Calculated properties

We ran r2SCAN on Sr3Si2As4 (C2/c) and found that its shear modulus is 32 GPa and its Young's modulus is 78 GPa.
We ran r2SCAN on ordered inverse spinel Mn2TiO4 and found that its shear modulus is 53 GPa and its Young's modulus is 143 GPa.
When CrV2S4 (No. 12) is calculated with r2SCAN, the shear modulus is 62 GPa and the Young's modulus is 149 GPa.
We ran r2SCAN on Ba3Mo2O7 (No. 139) and found that its shear modulus is 67 GPa and its Young's modulus is 172 GPa.
When TlCuSe2 (No. 122) is calculated with r²SCAN+rVV10, the shear modulus is 19 GPa and the Young's modulus is 52 GPa.
We ran r²SCAN+rVV10 on Fe2C (Pnnm) and found that its shear modulus is 109 GPa and its Young's modulus is 285 GPa.
When Cu3TaTe2S2 (No. 35) is calculated with r²SCAN+rVV10, the shear modulus is 27 GPa and the Young's modulus is 67 GPa.
When Sr2Ca2Sb2O (No. 139) is calculated with r²SCAN+rVV10, the shear modulus is 36 GPa and the Young's modulus is 88 GPa.